Simulation summary

[r2SCAN+rVV10] Hf0.5Zr0.5O2 (polar orthorhombic Pca2₁) doped with Ba on 3.12% of the cation sublattice and charge-balanced by vacancies on 1.56% of O sites, (111) film at +1% biaxial strain, one quasi-random Zr16Hf15BaO63 cell, uniform polarization reversal with the polar and spacer layers swapping roles (remark: the band's highest image may be no saddle; another path to the same state is lower): cell volume per cation at the saddle point = 35.66 Å3, computed bandgap (at the transition state) = 4.40 eV
[ωB97X-D3(BJ)] gas-phase conversion of ScCl3 to Sc(SiCl3)Cl2 via silylation by SiHCl3 with release of HCl (remark: an atom bridges the metal and another atom in the product): newly formed Sc–Si bond distance in product 1 = 2.62 Å, first-product Mayer bond order for the newly created Sc–Si bond = 0.70, Sc Hirshfeld charge (first product) = 0.49 e
[DD-PBE0 on HSE06 geometries] germanium, substitutional P adjacent to substitutional Bi, at the measured lattice, charge +1, spin 1/2, about Cs symmetry, nucleus: Ge with 4 Ge at 2.44 to 2.45 Å, 10.46 Å from the atom with the most spin, mean of 2 alike (remark: this charge is never the stable one; the isotropic part lacks core polarization): isotropic ⁷³Ge hyperfine constant = -12.0 MHz, ⁷³Ge dipolar hyperfine constant T (A∥ = a_iso + 2T) = -0.36 MHz
[DD-PBE0 on HSE06 geometries] ordered Hf0.5Zr0.5O2 in Pc, Pt replacing Hf, polar orthorhombic phase, Hf and Zr in alternate (001) planes, charge +1, spin 1/2, about C1 symmetry, nucleus: O with 2 Zr at 2.05 to 2.15 Å and 1 Hf at 2.14 Å, 2.9 Å from the atom with the most spin: ¹⁷O hyperfine coupling (A_xx + A_yy + A_zz)/3 = -2.51 MHz, anisotropic ¹⁷O hyperfine coupling constant b (A∥ = a + 2b) = -2.30 MHz, nuclear quadrupole coupling constant of ¹⁷O = 2.16 MHz, site spin magnetisation (Voronoi-cell integration) = 0.012 electrons
[RPBE//rev-vdW-DF2] N2 adsorbate on the Ru(0001) slab with a pre-existing adlayer of 1.9 Cp rings/nm², 1.59 nm² cell (remark: the same calculation in rev-vdW-DF2 missed its lab check on clean surfaces; the clean surface's cell may differ in width): E_ads − E_ads(clean surface), positive if weaker = 0.07 eV
[PBEsol] Hf0.5Zr0.5O2 (polar orthorhombic Pca2₁) doped with Mg on 6.25% of the cation sublattice and charge-balanced by vacancies on 3.12% of O sites, (001) film at +2% biaxial strain, one quasi-random Hf15Zr15Mg2O62 cell, uniform polarization reversal through the tetragonal structure (remark: not checked against measurements; the tetragonal structure is distorted): ΔE between final and initial polarization states, E_final − E_initial, with dopants kept on their original sites = 2.1 meV per formula unit, spontaneous polarization P_s (half the switched charge along c) = 40.9 μC/cm2
[r2SCAN ΔSCF on r2SCAN+rVV10 geometries] Mo(110) slab with a p(2×1) array of O adatoms in threefold-coordinated hollows (½ monolayer), surface Mo atom (bonded to 10 Mo, and to O of the adsorbate; 1.2 Å below the adsorbate-free surface's top heavy atom) beside reacted 2,2,6,6-tetramethyl-3,5-heptanedione (enol) (split into C11H19O2 (on Mo) and H (on O)), coverage 0.55 per nm² (remark: its lab check passed, but had no case like this; other products may be lower): BE(Mo 3d5/2) relative to the Fermi edge with single-line experimental calibration = 227.71 eV, Mo 3d5/2 binding energy shift relative to the substrate peak = -0.19 eV, initial-state contribution to the Mo 3d5/2 core-level shift relative to the substrate peak = -0.03 eV, final-state contribution to the Mo 3d5/2 core-level shift relative to the substrate peak = -0.16 eV
[HSE06-D3(BJ)//r2SCAN+rVV10 with a CCSD(T) cluster correction] amorphous SiO2 with 4.1 OH per nm², etch step (*O)SiF3 + HCl(g) + NH3(g) → *OH + NH3(g) + SiClF3(g) (HCl breaking the last Si-O back bond, with NH3 as the proton's relay; once the site has reacted with 2 HF), at the Si that starts bonded to F at 1.56, F at 1.57, F at 1.57 and O at 1.60 Å, whose 1.60 Å bond breaks, 1.45 nm² cell (remark: r2SCAN+rVV10 missed its lab check on barriers; a barrierless path may exist; a higher saddle may lie on the way; one patch of a glass that a learned potential made; one site of one small amorphous model; the product is barely a minimum; the saddle covers only a later part of the step; the saddle covers only part of the step; the surface is metastable, as it has a lower form): backward activation energy E_a,b (adsorbed products as reference) = 0.01 eV
[rev-vdW-DF2] the reaction Ir(CH2CHCHCH2)(Cp)* → Ir(CH2CHCCH2)(Cp)* + H* on Ir(111) precovered with 5.6 CO per nm², 1.61 nm² cell (remark: this method missed its lab check on clean surfaces' barriers; the barrier may be too low, as DFT didn't follow the whole path; the saddle is mainly another motion than the bond's breaking): activation energy from the adsorbed reactant = 0.32 eV, ΔE_a,app (covered − clean), with gas-phase reference states = 0.04 eV
[HSE06] beta-silicon nitride, Pd replacing Si, charge -3, spin 1/2, about C1 symmetry, nucleus: N with 3 Si at 1.72 to 1.80 Å, 3.03 Å from the atom with the most spin: p-projected spin magnetization within the atom's PAW sphere = 0.004 electrons
[harmonic transition-state theory on RPBE//rev-vdW-DF2] the reaction MoOBr4* → MoOBr3* + Br* on Si-terminated Mo5Si3(110): base-10 logarithm of the forward reaction rate constant in s⁻¹ at 200 °C = 12.1, base-10 logarithm of the forward reaction rate constant in s⁻¹ at 300 °C = 12.2, base-10 logarithm of the forward reaction rate constant in s⁻¹ at 400 °C = 12.3, lg(k_rev/s⁻¹) at 300 °C, site-normalised, unit coverages = 1.5, log10 γ at 300 °C, γ = reaction probability per gas-surface collision = 0.0
[HISS] 4H-silicon carbide in P6_3mc, Si vacancy defect adjacent to B replacing C, on the hexagonal site of C and the hexagonal site of Si, net spin 0 μB at charge +1 and 1 μB at charge 0 (remark: one charge is never the lowest (negative U); the same atoms are lower as another defect; the spin is unsure; it has rearranged away from the named sites; this method missed its lab check): charge-state transition level (+/0) referenced to the VBM = 2.56 eV, charge-state transition level (+/0) under the CBM = 1.12 eV
[HSE06-D3(BJ)//r2SCAN+rVV10] β-ZrF4(100) plus one ZrF4 formula unit, ligand transfer F* + SiCl4 → Cl* + SiFCl3, which hands Cl to the added Zr atom (originally bonded to 6 F; already with 2 Cl in place of as many F), 1.54 nm² cell (remark: r2SCAN+rVV10 missed its lab check on barriers): barrier height measured from the adsorbed state = 0.79 eV, energy of the transition state relative to the isolated reactants = 0.21 eV, transition-state energy relative to the adsorbed products = 0.35 eV
[ωB97M-V/SMD//B3LYP-D4] intermediate in the aqueous cleavage of the Ge-Si bond of Ge(SiH3)2(OH)-SiH3 (a cluster model of SiGe) by HF2⁻ with NH4⁺, 3 further explicit waters, etchant at 1 mol/L, its parts already together, direct path with no adduct; at this point: with the bond broken and a new group on the center: q_IAO(central Ge) = 0.88 e, leaving-silicon IAO charge = -0.27 e, Wiberg bond order of the new Ge–F bond = 0.54
[RPBE//rev-vdW-DF2] elementary step CH2C(CH)CH2* → CH2C(C)CH2* + H* on the Al/Cu-terminated η2-CuAl(001) surface, with cell axes ordered b < c < a: activation energy from the adsorbed reactant = 1.62 eV
[RPBE] single Ti adatom on the Fe(100) surface (remark: functionals disagree on its spin): d_min(adatom–Fe) at the saddle point of the lowest-energy hopping path = 2.14 Å, height above the topmost atom of the clean surface at the saddle point of the lowest-barrier hop = 1.11 Å, atoms-in-molecules (AIM) charge at the saddle point of the minimum-barrier hop = 0.79 e, Hirshfeld spin moment (absolute value) of the diffusing adatom at the top of the lowest hopping barrier = 0.97 μ_B